First-principles data

Au4Bi4O4Se3S (Imm2) / BLYP (remark: doubtful: it includes the strain energy of another functional's geometry) / ΔH_mix relative to AuBiOS (Cmme) and AuBiOSe (Cmme): 1.816 meV/atom
Au2Bi2O2SeS (Imma) / SG4 (remark: doubtful: it includes the strain energy of another functional's geometry) / ΔH_mix relative to AuBiOS (Cmme) and AuBiOSe (Cmme): 5.712 meV/atom